Within HSE06, ordered Mg0.25Cd0.5Hg0.25Se (I-42m) is found to have a ΔE_f of -0.81 eV per atom.